{"compound": "BNi₆Si₂", "space_group": "P31m", "method": "LDA", "density of states within about 0.4 eV of the Fermi level [states/eV per atom]": 0.483}
{"compound": "LaRuCoB2", "space_group": "I-4m2", "system": "(100) surface, 9.4 Å film", "method": "HISS+SOC", "density of states within about 0.2 eV of the Fermi level [states/eV per atom]": 0.238}
{"compound": "W3CoB3", "space_group": "Cmcm", "system": "neutral B interstitial, 42-atom cell", "method": "PBEsol", "density of states within about 0.4 eV of the Fermi level [states/eV per atom]": 0.388}
{"compound": "AsGa₂N", "space_group": "R3m", "system": "(112̄0) face, film thickness 3.6 Å", "method": "r²SCAN", "mean distance to the nearest neighbour [Å]": 1.992, "distance between the film's outermost nuclei [Å]": 2.832, "shortest distance between two atoms [Å]": 1.857}
{"compound": "KCdSbCl6", "space_group": "P312", "system": "neutral K interstitial, 27-atom cell, from the pure elements", "method": "r²SCAN", "remark": "doubtful: two programs disagree under PBEsol", "defect formation energy [eV]": -1.06}
{"compound": "N₂O₂Pt", "space_group": "R3̄m", "system": "Ni_{Pt} defect, 1-in-7 replacement", "method": "r2SCAN+rVV10", "substitution energy [eV]": -0.60}
{"compound": "Ba2MgB2S6", "space_group": "C2/m", "method": "HSE06", "theoretical band gap [eV]": 2.77}
{"compound": "GeSe₂Sn", "space_group": "Cm", "system": "V_{Sn}⁰ defect (site 2 of 4), simulation box of 48 atoms", "method": "r²SCAN", "remark": "doubtful: the cells may differ in a second way, such as a distortion that only some of them made, so their differences needn't come from the stated change", "theoretical widest gap near the Fermi level [eV]": 0.329}
{"compound": "Fe₃InSn₂", "space_group": "Cmmm", "method": "HSE06", "remark": "not the ground state", "theoretical band gap [eV]": 0.00}
{"compound": "InZnZr₂", "space_group": "Pmmm", "system": "(110) face, film thickness 5.0 Å", "method": "PBEsol", "work function [eV]": 4.50}
{"compound": "FeLiMgO₃", "space_group": "C2", "system": "Mn_{Fe} defect, 1-in-8 replacement", "method": "r2SCANh", "theoretical widest gap near the Fermi level [eV]": 2.260, "theoretical gap between filled and empty levels [eV]": 2.260, "net spin moment of the cell [μB]": 1, "largest spin moment on one atom [μB]": 4.098}
{"compound": "GeRb₂Zn", "space_group": "Cmcm", "system": "Zn_{Ge}⁰ defect, simulation box of 32 atoms", "method": "HSE06", "theoretical gap between filled and empty levels [eV]": 0.276, "net spin moment of the cell [μB]": 2, "largest spin moment on one atom [μB]": 0.144}